{"formula": "CoPTe (001)", "sg": "P2_13", "case": "11.5 Å thick film", "xc": "r²SCAN", "surface energy [J/m^2]": 0.88}
{"formula": "barium copper bismuth arsenide (BaCuBiAs)", "sg": "P4/nmm", "case": "(100) face, 8.7 Å thick film", "xc": "LDA", "remark": "doubtful: it includes the strain energy of another functional's geometry", "surface energy [J/m^2]": 0.60}
{"formula": "Mo-Ir compound MoIr8", "sg": "I4/mmm", "case": "(100) face, 4.1 Å thick film", "xc": "PET-MAD-S 1.6 (machine-learned potential)", "surface energy [J/m^2]": 3.00}
{"formula": "Sc-Fe-Co compound Sc4FeCo3", "sg": "I4/mmm", "case": "(100) face, 8.7 Å thick film", "xc": "HSE06", "remark": "doubtful: it includes the strain energy of another functional's geometry", "surface energy [J/m^2]": 0.55}
{"formula": "potassium gold cadmium sulfide (KAuCdS2)", "sg": "P2/c", "case": "(010) face, 16.0 Å thick film", "xc": "r²SCAN", "surface energy [J/m^2]": 0.51}
{"formula": "Ta-Mn compound Ta2Mn", "sg": "I4/mmm", "case": "(001) face, 9.7 Å thick film", "xc": "HSE06", "remark": "doubtful: it includes the strain energy of another functional's geometry", "surface energy [J/m^2]": 3.43}
{"formula": "Cd4HgSSe4 (100)", "sg": "Imm2", "case": "8.6 Å thick film", "xc": "r²SCAN", "surface energy [J/m^2]": 0.33}
{"formula": "Ti-Co-Sn compound TiCo2Sn", "sg": "P4/mmm", "case": "(110) face, 6.5 Å thick film", "xc": "PBEsol", "surface energy [J/m^2]": 1.22}
{"formula": "Ta-Nb-Ru compound Ta5Nb4Ru", "sg": "P4/mmm", "case": "(101) face, 9.5 Å thick film", "xc": "HSE06", "remark": "doubtful: it includes the strain energy of another functional's geometry", "surface energy [J/m^2]": 2.75}
{"formula": "B-Ta2O5 (001)", "case": "8.0 Å thick film", "xc": "PBEsol", "surface energy [J/m^2]": 1.63}
{"formula": "titanium tantalum carbide (TiTa2C2)", "sg": "C2/c", "case": "(110) face, 4.4 Å thick film", "xc": "r²SCAN", "surface energy [J/m^2]": 3.31}
{"formula": "sodium neodymium oxide (NaNdO2)", "sg": "I4_1/amd", "case": "(001) face, 5.3 Å thick film", "xc": "CHGNet 0.3.0 (machine-learned potential)", "surface energy [J/m^2]": 0.48}
{"formula": "Ir-Sn compound Ir3Sn4", "sg": "R-3m", "case": "(10-11) face, 3.6 Å thick film", "xc": "PBEsol", "surface energy [J/m^2]": 1.14}
{"formula": "potassium thallium vanadium selenide (K2TlVSe4)", "sg": "I-42m", "case": "(100) face, 7.8 Å thick film", "xc": "r²SCAN", "surface energy [J/m^2]": 0.20}
{"formula": "Au-Ag compound Au3Ag2", "sg": "I4/mmm", "case": "(110) face, 4.0 Å thick film", "xc": "r2SCAN+SOC", "remark": "doubtful: it includes the strain energy of another functional's geometry", "surface energy [J/m^2]": 1.10}
{"formula": "CoPS (100)", "sg": "P2_1/c", "case": "10.7 Å thick film", "xc": "HSE06", "remark": "doubtful: it includes the strain energy of another functional's geometry", "surface energy [J/m^2]": 0.76}
{"formula": "Pd2Au3Sn2", "sg": "C2/m", "case": "(001) surface, 7.7 Å film", "xc": "PET-OMat-S (machine-learned potential)", "surface energy [J/m^2]": 0.76}
{"formula": "Cd3ZnS3Te (11-20)", "sg": "P3m1", "case": "8.3 Å thick film", "xc": "PBEsol", "surface energy [J/m^2]": 0.21}
{"formula": "HoAsO4 (100)", "sg": "I4_1/amd", "case": "10.6 Å thick film", "xc": "PBEsol", "remark": "doubtful: the cells may be in different spin or electronic states, so their differences needn't come from the stated change", "surface energy [J/m^2]": 0.34}
{"formula": "platinum palladium telluride (Pt2PdTe6)", "sg": "P-31m", "case": "(11-20) face, 10.5 Å thick film", "xc": "r2SCAN+SOC", "remark": "doubtful: it includes the strain energy of another functional's geometry", "surface energy [J/m^2]": 0.54}
{"formula": "V-Mo compound V5Mo4", "sg": "I4/mmm", "case": "(110) face, 6.4 Å thick film", "xc": "r2SCAN+D3(BJ)-ATM", "surface energy [J/m^2]": 3.23}
{"formula": "Ta3Nb4Rh", "sg": "P4/mmm", "case": "(110) surface, 9.2 Å film", "xc": "HISS", "remark": "doubtful: it includes the strain energy of another functional's geometry", "surface energy [J/m^2]": 2.60}
{"formula": "Ba-Pt-Ni-Al compound BaPtNiAl5", "sg": "Imm2", "case": "(100) face, 8.2 Å thick film", "xc": "HSE06", "remark": "doubtful: it includes the strain energy of another functional's geometry", "surface energy [J/m^2]": 1.30}
{"formula": "iridium oxide (IrO3)", "sg": "R-3c", "case": "(11-20) face, 9.6 Å thick film", "xc": "r²SCAN", "surface energy [J/m^2]": 0.97}